Simulation summary

m-hafnium oxide / GGA-PBEsol (remark: doubtful: it includes the strain energy of another functional's geometry) / energy relative to the fluorite phase: -69.33 meV atom⁻¹
In₄N₂PSb (Cm, No. 8) / PET-OMat-S (machine-learned potential) (remark: without LO-TO splitting) / maximum zone-center phonon frequency (no LO-TO splitting): 472 cm-1